With RPBE, we obtain for the Sigma 3 (112)[1-10] symmetric tilt grain boundary in IrAl of CsCl type (pulled along its normal at 0 K with the lateral lattice held, 40-site bicrystal 4.2 Å across at its narrowest with boundaries 12 Å apart) (remark: not checked against measurements) a change in the ideal tensile strength from the perfect crystal's (that being pulled the same way in its smallest cell) of -12.1 %.
With DFT-r2SCAN, we obtain for an In atom (bonded to 5 O; 3.45 Å from the defect) (the higher in shift of 2 such) at an O vacancy with one H 3.7 Å away (charge -1; as H on metal; the missing O was bonded to 2 In and 1 Ga; the metals nearest to the vacant site are In at 2.0 Å, In at 2.0 Å, In at 3.4 Å, In at 3.4 Å and In at 3.5 Å) in amorphous indium-gallium oxide (3:1 In:Ga) (remark: not checked against measurements; a learned potential made the glass; metals trap two of the electrons, and in HSE06 such forms are almost never as stable as charge +1; without the cell's charged background, about 0.2 eV higher per unit of positive charge; with the core hole its sign may differ) an initial-state In 1s binding-energy shift (relative to its element's mean in the defect-free film) of -0.09 eV and an initial-state In 1s binding-energy shift (relative to the same atom without the defect) of -0.03 eV.
Calculations on the reaction Rh(C2H4)2(acac)* → Rh(C2H4)2* + acac* on Rh(111) precovered with 15.9 Zn per nm² (1.57 nm² cell, acac: acetylacetonate) with rev-vdW-DF2 (remark: this method missed its lab check on clean surfaces' barriers; DFT didn't follow the whole path) yield an activation barrier from the adsorbed reactant of 0.66 eV and an energy of the transition state relative to the gas-phase reactant of -0.14 eV.
Calculations on the reaction Sn-O-H* + LaCp3 → Sn-O-La(C5H5)2* + CpH (next cycle's ligand exchange; following O-H* + SnCl4 → O-SnCl3* + HCl and then O-SnCl3* + H2O → O-SnCl2(OH)* + HCl and then O-SnCl2(OH)* + H2O → O-SnCl(OH)2* + HCl and then O-SnCl(OH)2* + H2O → O-Sn(OH)3* + HCl; the grafted Sn is bonded to one O and one OH of the surface) on α-cristobalite SiO2(101) with 4.9 single silanols per nm² (1.63 nm² cell) with HSE06-D3(BJ)//r2SCAN+rVV10 (remark: the starting surface has a lower form) yield a lowest unoccupied level of the slab (after the step, with any gaseous product gone, relative to vacuum) of -2.39 eV.
Calculations on the reaction Ti(NMe2)3* + F* + Ga(NMe2)3(g) → Ti(NMe2)4* + GaF(NMe2)2(g) at a top Ti atom (originally bonded to 4 O and 2 F) on fluorinated anatase TiO2(101) with an F coverage of 10.3 nm⁻² (1.16 nm² cell) with r2SCAN+rVV10 (remark: not checked against measurements; a state may be metastable) yield a reaction energy of the ligand's uptake of 1.17 eV.
With DFT-HSE06, we obtain for the chlorine-nitrogen pair (Cl_{O}–N_{O}) in monoclinic ZrO2 (charge -1, spin 1/2, on the O site with 4 Zr at a mean 2.21 Å and the O site with 3 Zr at a mean 2.09 Å, about C1 symmetry, nucleus: Zr with 7 O at 2.06 to 2.28 Å, 3.11 Å from the atom with the most spin) (remark: hardly checked against measurements for such a metal; the orbital term is left out, and may be large; the isotropic part lacks core polarization) an axial ⁹¹Zr hyperfine coupling b (A∥ = a + 2b) of -6.81 MHz.
With r2SCAN+rVV10, we obtain for the band of the antisymmetric C-H stretch of CH3 bonded to Pt (4 modes per cell) at the reacting site after the step Pt(MeCp)Me3 → Pt(MeCp)Me2* + Me* on Ru(0001), with a quarter layer of O in hcp hollows (2×2) (1.0 nm² cell) (remark: not checked against measurements; the product may have lower forms) an infrared intensity (per cell, field normal to the surface) of 9.6 km/mol.
With r2SCAN+rVV10, we obtain for the band of the antisymmetric Ir-O stretch of O bonded to three Ir (2 modes per cell) at the reacting site after the step RuO4 → RuO3* + O* on Ir(111) with no preadsorbed species (1.0 nm² cell) (remark: the product may have lower forms) a mean length of the stretching bonds of 2.043 Å and a Cartesian force constant between the bond's two atoms (along the bond) of 8.1 eV/Å².
Calculations on Si on Hf's site near the interface of monoclinic HfO2(001) on amorphous SiO2 (5.8 Å into the monoclinic HfO2 from interface 1, at a site bonded to 7 O) with HISS (remark: one site in one model; a metastable level in HSE06; includes a wider rearrangement of the stack; involves a charge at which the stack's own anions bond to each other; its depth differs with its charge; the same calculation in HSE06 missed its lab check) yield a transition level above valence band of monoclinic HfO2 (+2/+1) of 1.88 eV.
With binary-encounter-Bethe (BEB) theory on G0W0 levels//ωB97X-D3(BJ), we obtain for gaseous Co(CO)2(NO)(NH3) (name: amminedicarbonyl(nitrosyl)cobalt) (remark: not checked against measurements; spin-contaminated) a total electron-impact ionization cross section at 50 eV of 14.9 Å², a total electron-impact ionization cross section at 70 eV of 16.6 Å², a total electron-impact ionization cross section at 100 eV of 17.1 Å², a total electron-impact ionization cross section at 200 eV of 15.0 Å², a total electron-impact ionization cross section at 500 eV of 9.71 Å² and a total electron-impact ionization cross section at 1000 eV of 6.14 Å².
With LAK on r2SCAN geometries, we obtain for an O atom (neighbours In at 2.06 Å (which has 5 O), In at 2.10 Å (5 O), In at 2.17 Å (5 O); 2.54 Å from the defect) at an O vacancy (charge 0; the missing O was bonded to 3 In and 1 Ga; nearest metals Ga at 1.5 Å, In at 2.2 Å, In at 2.2 Å, In at 2.8 Å and In at 3.6 Å) in amorphous InGaZnO_x (In/Ga/Zn molar ratio 10/1/1) (remark: such values missed their lab check; a learned potential made the glass; the structure isn't a minimum in HSE06; includes a lasting rearrangement of the glass) a quadrupole coupling C_Q of ¹⁷O of 5.36 MHz and a field-gradient asymmetry η of 0.73.
Calculations on the gas-phase ion-pair formation e⁻ + GeCl(NMe2)2 → GeCl(NMe2)⁻ + NMe2⁺ (rearranged) + e⁻ with PBE0-D3(BJ)//ωB97X-D3(BJ) (remark: not checked against measurements) yield a thermochemical threshold energy at 0 K of 6.23 eV.
With harmonic transition-state theory on optB88-vdW//rev-vdW-DF2, we obtain for the surface reaction ZrF4* + AlH2* → AlH2F* + ZrF3* on an Al-terminated (110) slab of D0_23 ZrAl3 (remark: the same calculation in rev-vdW-DF2 missed its lab check on barriers) a log10 of the forward rate constant in s⁻¹ (200 °C, per site at unit coverages) of 5.2, a log10 of the forward rate constant in s⁻¹ (300 °C, per site at unit coverages) of 6.6, a log10 of the forward rate constant in s⁻¹ (400 °C, per site at unit coverages) of 7.6 and a log10 of the backward rate constant in s⁻¹ (300 °C, per site at unit coverages) of 10.4.
With DFT-PBEsol, we obtain for Ag5 cluster adsorbed on monolayer MoSe2 (unreacted with the surface) (remark: the same calculation in r2SCAN+rVV10 missed its lab check; the flat form isn't level) an energy of the heaped or upright form less the flat-lying form of -0.03 eV.
With DFT-PBEsol, we obtain for Co randomly substituted for Cu in tetragonal intermetallic CuAl2 [I4/mcm] (2.9 per 100 lattice sites, or 9% of the Cu sites) a shortest distance from Co to the nearest Co of 2.49 Å, a shortest distance from Co to the nearest Cu of 2.41 Å, a shortest distance from Co to the nearest Al of 2.44 Å, a shortest distance from Cu to the nearest Cu of 2.36 Å, a shortest distance from Cu to the nearest Al of 2.50 Å and a shortest distance from Al to the nearest Al of 2.68 Å.
With DD-PBE0 on HSE06 geometries, we obtain for Ti on Si's site next to interstitial C in 4H-SiC [P63mc] (4H polytype, charge -1, spin 1/2, on the quasi-cubic site of Si, about Cs symmetry, nucleus: C with 1 C at 1.38 Å, 1 Si at 1.71 Å and 1 Ti at 1.91 Å, part of the defect and with the most spin) an isotropic ¹³C hyperfine coupling a of 37.4 MHz, an axial ¹³C hyperfine coupling b (A∥ = a + 2b) of 43.4 MHz and a net spin on the atom (in its Voronoi cell) of 0.460 electrons.